Pb2MoWO8 (space group I-4) | DFT (PBEsol) | hole mass (harmonic mean over directions) 1.366 m_e | shear modulus (Hill average) 26.06 GPa | Young's modulus (Hill average) 70.03 GPa | highest zone-centre vibration of the computed cell 895.9 cm⁻¹ | energy of mixing from PbWO4 and PbMoO4 in the I41/a structure 0.192 meV/atom | Poisson's ratio (Hill average) 0.344
InAl3N4 (space group P3m1) | DFT (LDA) (remark: doubtful: it includes the strain energy of another functional's geometry) | energy of formation -1.29 eV/atom
NaLiNb2O6 (space group R3) | DFT (PBEsol) | lattice constant a 5.335 Å | lattice constant c 13.80 Å | density 4.565 g/cm³ | mean distance to the nearest neighbour 1.957 Å | mean distance from Nb to its 6 nearest neighbours 1.997 Å
ScNbO4 (scandium niobate) (space group I41/a) | DFT (PBE) | lattice constant a 5.032 Å | lattice constant c 10.63 Å | density 4.980 g/cm³ | mean distance to the nearest neighbour 1.939 Å | shortest distance between two atoms 1.892 Å
Fe3CoPdNi (space group Amm2) | DFT (PBEsol) | net moment 1.73 μB/atom
LiBGeO4(100) (space group I-4), d_slab = 11.3 Å | DFT (r2SCAN) | calculated smallest direct gap 4.303 eV
Zn8Se2TeS5 (space group Pm) | PET-MAD-S 1.6 (machine-learned potential) | volume 21.4 Å³/atom
NiAs-type vanadium phosphide(10-10), d_slab = 8.0 Å | DFT (PBEsol) | work function 4.83 eV
Hf3ZrC4 (space group Pmmm), vanadium substituting for Zr, 1 of 4 replaced | DFT (PBE) | substitution energy 1.77 eV
Bi5SbSe3Te3 (space group P3m1), Co substituting for Bi (site 1 of 5), 6.67% Co | r2SCAN+rVV10 | lattice constant a 4.262 Å | lattice constant c 23.81 Å | mean distance from the doped site to its 6 nearest neighbours 2.583 Å | change in volume per atom -2.487 %
Zr2Ir (space group I4/mcm) | DFT (LDA) (remark: doubtful: it includes the strain energy of another functional's geometry) | energy of formation -0.67 eV/atom
WMoP2As2 (space group Cm) | rSCAN | density of states within about 0.4 eV of the Fermi level 0.206 states/eV per atom
SiO2 (silicon dioxide) (space group P21), (100) surface, d_slab = 4.3 Å | r2SCAN+D3(BJ) | ionization energy 8.77 eV; vs measured: SiO2 (amorphous): ionisation energy = 9.4 eV
AuGaAl (space group I-4m2), Si substituting for Ga (SiGa), biaxial ε∥ = +4.5% on (001), doping level 1/8 | DFT (PBEsol) | substitution energy 0.41 eV
MoSSe, nanosheet | HSEsol | calculated band gap 2.21 eV
MoNi, thin film exposing the (001) face, t_film ≈ 11 Å, surface ∥ parent {001}_tet | DFT (PBEsol) | calculated band gap 0.00 eV
WMoTe4 (space group P-6m2), Bi substituting for W (BiW), biaxial ε∥ = -1.6% on (0001), doping level 1/4 | DFT (PBE) (remark: doubtful: it includes the strain energy of another functional's geometry) | substitution energy 2.44 eV
Hg (elemental mercury), thin film exposing the (001) face, ca. 8 Å thick, outermost mercury exchanged for zinc | WC | work function 4.24 eV
TaW2(001) (space group Fmmm), d_slab = 13.5 Å | DFT (PBEsol) | density of states within about 0.2 eV of the Fermi level 0.604 states/eV per atom
tetragonal zirconium dioxide(100), d_slab = 7.2 Å | revPBE | surface energy 0.79 J/m2; vs measured: ZrO2 (tetragonal, P42/nmc): mean surface energy = 0.9 J/m² (nanostructure, surface enthalpy, nanocrystalline samples, area from XRD crystallite size, oxide melt solution calorimetry)
SnO2 (stannic oxide), thin film exposing the (001) face, ca. 8 Å thick, outermost tin exchanged for vanadium | DFT (PBE) | ionization energy 5.18 eV
rutile titania (space group P42/mnm), Ta substituting for Ti (TaTi), 25% Ta doping, -1% biaxial strain in the (001) plane | LAK | net spin moment of the cell 1 μB | largest spin moment on one atom 0.363 μB
HfTaPtSe6, S substituting for Se (next to 1 Hf and 2 Ta) in a sheet, 1 in 18 | DFT (PBE) (remark: doubtful) | density of states within about 0.4 eV of the Fermi level 0.366 states/eV per atom
ThCr2Si2-type BaPd2As2(100), d_slab = 4.5 Å | DFT (PBE) | mean distance to the nearest neighbour 2.622 Å | distance between the film's outermost nuclei 2.380 Å | shortest distance between two atoms 2.509 Å
SrCa2Ga3Ge3H3 (space group R3) | DFT (PBEsol) | mean electron mass 0.26 m_e
K2MgH2F2(001) (space group I4/mmm), d_slab = 13.3 Å | DFT (PBE) | electron affinity 0.77 eV
TaNb2Si6 (space group C222) | PET-OMat-S (machine-learned potential) | bulk modulus 175 GPa
RuCoIrNiSi8 (space group P2/m) | DFT (PBEsol) (remark: doubtful: it includes the strain energy of another functional's geometry) | energy of formation -0.49 eV/atom
MgAl2O4 (space group Imma), Si substituting for Al (6-fold site), 1 in 8 | DFT (r2SCAN) (remark: doubtful: the cell isn't fully relaxed) | calculated widest gap near the Fermi level 4.656 eV | calculated gap between filled and empty levels 0.000 eV
Mg2CdZn3S6 (space group P3m1), neutral S vacancy (site 6 of 6), 36-atom cell | PBE0@PBE | calculated widest gap near the Fermi level 3.093 eV | calculated gap between filled and empty levels 3.093 eV
SnGeC2, neutral missing C atom (VC) (next to 2 Ge and 1 Sn) in a sheet, 32-atom simulation cell | HSE06@PBE | calculated gap between filled and empty levels 0.957 eV
ScGa2Al3N6 (space group Cm) | DFT (PBEsol) | static permittivity 10.1